First-principles data

Y4RuIr2 (R-3m, No. 166), neutral Y monovacancy (7-fold site), supercell size: 28 atoms, reference: pure elements by HSE06 hybrid DFT (remark: doubtful: it includes the strain energy of another functional's geometry) → energy of formation 4.41 eV